r2SCAN predicts that the (As_{Ga}–N_{As}) defect complex in GaAs (charge 0) has a net Bader charge of one arsenic atom located 1.5 Å from the centre of the defect of 0.18 e, an average partial charge from Bader analysis of 3 gallium atoms 2.6 Å away from the defect center of 0.94 e, an average partial charge from Bader analysis of 3 arsenic atoms 3.4 Å away from the defect center of -0.50 e, an average partial charge from Bader analysis of 5 arsenic atoms 3.9 Å away from the defect center of -0.67 e and an average partial charge from Bader analysis of 3 arsenic atoms 4.8 Å away from the defect center of -0.67 e.